LaPd2Al3 [P6/mmm, hexagonal], element: Pd by r2SCAN, initial state alone => average Pd 3d5/2 binding energy in the initial-state approximation 335.92 eV, initial-state ΔE_B of Pd 3d5/2 (max − min over sites) 0.00 eV